{"formula": "rhombohedral As2GeTe4", "sg": "R-3m, rhombohedral", "case": "(0001) biaxial strain, ε = +2.4%", "xc": "GW (G₀W₀@r2SCAN)", "remark": "doubtful", "calculated band gap [eV]": 0.3}
{"formula": "tetragonal As4W3", "sg": "I4/mmm, tetragonal", "xc": "DFT-PBEsol", "remark": "without LO-TO splitting", "highest zone-center phonon frequency [cm-1]": 239}